Calculated properties

| formula | symmetry | method | result |
|---|---|---|---|
| C10H12MnN6O2Se2 | P21/c | r2SCAN+rVV10 | average Bader charge of Mn 1.58 e; average Bader charge of C 0.59 e; average Bader charge of O -1.28 e; average Bader charge of N -1.37 e; average Bader charge of H 0.28 e; average Bader charge of Se -0.05 e |
| HfNiPdIn | F-43m | r2SCAN | mean Bader atomic volume of hafnium 13.6 Å³; mean Bader atomic volume of nickel 15.6 Å³; mean Bader atomic volume of palladium 19.3 Å³; mean Bader atomic volume of indium 17.2 Å³ |